Simulation summary

4H-SiC(000$\bar{1}$) terminated by one H per top-layer C atom, after adsorption of 1.0 HCl nm⁻², 0.98 nm² slab cell by r²SCAN+rVV10 (remark: a rebuilt layer, which a real surface needn't reach; on the hexagonally stacked one of this polytype's two terraces; this method missed its lab check on level shifts) → highest occupied level of the slab's upper half (relative to vacuum) -4.84 eV, lowest unoccupied level of the slab's upper half (relative to vacuum) -1.92 eV
initially bare α-Al2O3(0001), after replacing 10.2 O per nm² by S, 1.37 nm² cell by HSE06//r²SCAN+rVV10 (remark: a rebuilt layer, which a real surface needn't reach) → highest occupied level of the slab's upper half (relative to vacuum) -7.36 eV, lowest unoccupied level of the slab's upper half (relative to vacuum) -3.03 eV
β-Si3N4(0001) with 6.0 OH and 6.0 NH per nm², after adsorbing 1.3 HF per nm², 1.50 nm² cell by r²SCAN+rVV10 (remark: a rebuilt layer, which a real surface needn't reach; the starting surface has a lower form) → highest occupied level of the slab's upper half (relative to vacuum) -5.62 eV, lowest unoccupied level of the slab's upper half (relative to vacuum) -0.99 eV
initially clean Ge(100)-p(2×2) with buckled dimers after adsorption of 1.6 I atoms per nm², 1.28 nm² slab cell by HSE06//r²SCAN+rVV10 (remark: r2SCAN+rVV10 missed its lab check on level shifts) → highest occupied level of the slab's upper half (relative to vacuum) -5.51 eV, lowest unoccupied level of the slab's upper half (relative to vacuum) -4.67 eV
GaN(0001) with a mixed termination of 75% Ga–NH$_2$ and 25% Ga–NH$_3$, after Br replaces 2.9 × 10¹⁴ NH$_2$ per cm², 1.05 nm² slab cell by HSE06//r²SCAN+rVV10 (remark: a rebuilt layer, which a real surface needn't reach; the polar slab has an unscreened field) → highest occupied level of the slab's upper half (relative to vacuum) -6.84 eV, lowest unoccupied level of the slab's upper half (relative to vacuum) -2.79 eV
initially clean Si(100)-p(2×2) with buckled dimers after adsorption of 1.7 I atoms per nm², 1.18 nm² slab cell by r²SCAN+rVV10 (remark: this method missed its lab check on level shifts) → highest occupied level of the slab's upper half (relative to vacuum) -5.47 eV, lowest unoccupied level of the slab's upper half (relative to vacuum) -4.92 eV